Simulation summary

Formula	Space group	Theory	Result
monoclinic Zr$_3$MoN$_6$	P2$_1$	r2SCAN meta-GGA	calculated minimum direct energy gap 1.52 eV
tetragonal La$_2$AlWN$_5$	P4$_2$/mbc	r2SCAN meta-GGA	formation energy per atom -1.3 eV/atom